r²SCAN+rVV10 gives a Ga atom (in C2H6Ga; bonded to 2 C, and to 2 Cl of the surface) of reacted GaMe3 (split into C2H6ClGa (with Cl from the slab, on Cl) and CH3 (on Ge)) on Si0.5Ge0.5(100)-(2×1), with one Cl on each dimer atom (coverage 0.82 per nm²) (remark: one random arrangement of the alloy; other products may be lower) a shortest Ga-C bond distance of 1.94 Å, a largest bonded Ga–C distance of 1.95 Å, a shortest Ga–Cl bond length to the surface of 2.27 Å, a length of the longest bond from gallium to surface chlorine of 2.54 Å and a height relative to the topmost heavy atom of the surface before adsorption of 1.3 Å.